According to r2SCAN+SOC, neutral antisite C on the N sublattice (C_N) (site 2 of 6) in rhombohedral Hf6ZrCN6 in No. 160 (56-atom simulation cell, with respect to the elemental phases) (remark: doubtful: it includes the strain energy of another functional's geometry) has an energy of formation of 0.96 eV.

According to r²SCAN, zircon-type ScAsO4 has a reciprocal of the direction-averaged inverse hole effective mass of 2.600 m₀, a G_H of 77.34 GPa, an isotropic Young's modulus in the Voigt–Reuss–Hill (VRH) scheme of 200.3 GPa, an elastic tensor component C11 of 272.8 GPa, an elastic tensor component C12 of 60.37 GPa and an elastic tensor component C13 of 116.7 GPa.

According to PBEsol+SOC, Si substituting for C in Ti2GaC MAX phase in P63/mmc (25% Si) has a N(E) within ~0.4 eV of E_F of 0.559 states/eV per atom.

At the PET-OMat-S (machine-learned potential) level, Nb4Mn6SiGe in P-3m1 shows a V/N of 13.6 Å3/atom.

At the LDA level, a (11-20)-oriented surface of rhombohedral Ti2Au2C in No. 166 (10.6 Å thick film) shows a theoretical energy gap of 0.00 eV.

According to r2SCAN+D3(BJ), a sheet of TaBSe in R-3m (2 layers) has a N(E) within ~0.2 eV of E_F of 0.184 states/eV per atom.

According to HSE12, a sheet of trigonal Pb2CdI6 in No. 162 (2-layer) has a theoretical minimum vertical band gap of 3.654 eV.

At the TASK level, a neutral In vacancy (site 4 of 4) in In4S3Se3 in Cm (30-atom cell) shows a theoretical energy separation between the highest filled and lowest empty states of 0.581 eV.

At the GGA-PBEsol level, a Ge-on-Ga substitution (Ge_Ga) in tetragonal CaScGa in No. 129 (substituted fraction x = 1/8) shows a ΔE_sub of -0.81 eV.

At the r²SCAN level, a (001)-oriented surface of orthorhombic RbMnO4 in No. 62 (7.6 Å thick film) shows an E_vac − E_CBM of 5.28 eV.

At the MACE-MPA-0 (machine-learned potential) level, a (101)-oriented surface of tetragonal ScCr2Ga4 in No. 139 (3.9 Å thick film) shows a surface energy γ of 1.14 J m-2.

According to GGA-PBEsol, O substituting for F in MgTl2MnF6 in Fm-3m (1 in 18) has a ΔE_sub of 1.79 eV.

At the TM level, hexagonal Zr3Ti3GaSb2 in No. 189 shows a N(E) within ~0.4 eV of E_F of 0.582 states/eV per atom.

At the r2SCAN+D3(BJ)+SOC level, rhombohedral Hf4TeSe3H4I4 in No. 160 (remark: doubtful: it includes the strain energy of another functional's geometry) shows an alloy formation enthalpy from the R3m parent compounds HfTeHI and HfSeHI of 2.641 meV per atom.

At the TM level, a (10-10)-oriented surface of trigonal TiWP2 in No. 164 (11.0 Å thick film) shows an E_vac − E_F of 4.63 eV.

According to GGA-PBEsol, a (010)-oriented surface of orthorhombic MgCd2Se3 in No. 44 (12.8 Å thick film) has an E_vac − E_CBM of 4.44 eV.